initially bare β-Si3N4(10-10), after replacing 1.5 N per nm² by 3 Br each (1.32 nm² cell) was studied in r2SCAN+rVV10 (remark: a rebuilt layer, which a real surface needn't reach; from a provisional projection), where its Br-Si ICOHP (avg.), added Br attached to 1 Si equals -7.27 eV and its average covalent bond order ICOBI between Br and Si for newly added Br bonded to 1 Si equals 0.95.